First-principles data

| Crystal | Symmetry | Case | Method | Remark | Result | observed |
|---|---|---|---|---|---|---|
| Sc2Cd | P63/mmc | - | HSE12+SOC | - | DOS near EF (about ±0.2 eV) 0.169 states/eV per atom | - |
| Mo₃Te₂SSe₃ | Cm | - | DFT (LDA) | - | formation energy from the elements -0.59 eV per atom | - |
| 10H-carborundum | P3m1 | 8 GPa | optB86b-vdW | - | calculated energy band gap 2.03 eV | SiC (4H, P63mc) at ambient pressure: band gap 3.2 eV (298 K) |
| Pb₄SSe₂Te | P4mm | - | DFT-PBEsol | - | harmonic average of the effective mass of holes over crystal directions 0.176 m_0 | - |
| Nb2C | P-3m1 | +1.6% biaxial strain in the (10-10) plane | hybrid DFT (HSE06) | without LO-TO splitting | highest Γ-point phonon frequency 651 cm^-1 | - |
| ScInN2 | R-3m | - | DSH | - | calculated smallest valence-to-conduction band gap at the same k-point 3.593 eV | - |
| YSi2 | P6/mmm | +1.2% uniaxial strain along [1-100] | SCAN+rVV10 | - | DOS near EF (about ±0.2 eV) 0.531 states/eV per atom; average Fermi velocity 7.351 10⁵ m/s; longitudinal stress in uniaxial tension (+) or compression (−) -2.515 GPa | - |
| Mg₂CdHgS₂Se₂ | Pmm2 | (010) in-plane biaxial strain of +3% | PET-MAD-S 1.6 (machine-learned potential) | - | elastic strain energy 12.30 meV atom⁻¹; average in-plane stress (tensile positive) 2.559 GPa | - |
| Ti2Fe3P2 | R3m | - | TASK | doubtful | electron effective mass 2.77 m_0 | - |
| SnMgSe₂ | P6₃mc | - | r2SCAN+rVV10 | - | a 4.115 Å; length of lattice vector c 15.36 Å; density 4.439 g/cm3; mean nearest-neighbor separation 2.632 Å | - |
| PbWF₆ | R3̄ | - | DFT-PBEsol | - | volume 17.8 Å^3/atom | - |
| TiWAl | Cmcm | - | DFT-PBEsol | without LO-TO splitting | highest Γ-point phonon frequency 354 cm^-1 | - |
| MoAl₅ | P6̄2m | - | MACE-MPA-0 (machine-learned potential) | without LO-TO splitting | highest Γ-point phonon frequency 318 cm^-1 | - |
| TaNbWMo | F-43m | - | DFT (r2SCAN) | - | DOS near EF (about ±0.2 eV) 0.638 states/eV per atom; average Fermi velocity 7.391 10⁵ m/s; orientationally averaged unscreened plasma frequency 8.030 eV; mean ρ0 × λ over crystal directions 6.901 10⁻¹⁶ Ω m² | - |
| Hf3TiN4 | Cmmm | - | DFT-PBEsol | - | formation energy from the elements -1.87 eV per atom | - |
| NaLiCdO₂ | C2/m | (001) biaxial strain, ε∥ = +2.25%, ε⊥ = 0 | GW (G₀W₀@r2SCAN) | - | calculated energy band gap 2.53 eV | - |
| TaNb4VC3 | P3m1 | - | DFT-PBEsol | - | softest optical mode frequency at q = 0 (negative if unstable) 46.56 cm^-1 | - |
| NbZnIn2 | P4/mmm | - | DFT-PBEsol | - | DOS near EF (about ±0.2 eV) 0.732 states/eV per atom; average Fermi velocity 3.994 10⁵ m/s; polycrystalline shear modulus in the Voigt-Reuss-Hill approximation 41.51 GPa; Young's modulus E in the Hill approximation 110.8 GPa; single-crystal elastic constant C11 145.1 GPa; single-crystal elastic constant C12 83.59 GPa | - |
| GaSeI | P2₁/m | - | SevenNet-0+D3(BJ) (machine-learned potential) | - | polycrystalline shear modulus in the Voigt-Reuss-Hill approximation 7.52 GPa; Young's modulus E in the Hill approximation 19.40 GPa; VRH Poisson's ratio 0.290 | - |
| HfSi₂Ge₃N₈ | C2/m | - | DFT (r2SCAN) | - | volume 10.0 Å^3/atom | - |
| GeSnS₃Te | P3m1 | (0001) in-plane biaxial strain of -1.5% | DFT (LDA) | doubtful | elastic strain energy 3.427 meV atom⁻¹ | - |
| YIrCoO₆ | P312 | - | hybrid DFT (HSE06) | not the ground state | total magnetic moment per atom 0.33 μ_B/atom | - |
| CoNi₃ | C2/m | - | hybrid DFT (HSE06) | doubtful: the cell isn't fully relaxed | volume 11.4 Å^3/atom | - |
| Sc4HfTiIr6 | C2/m | +0.5% biaxial strain in the (100) plane | DFT-PBEsol | - | volume 16.2 Å^3/atom | - |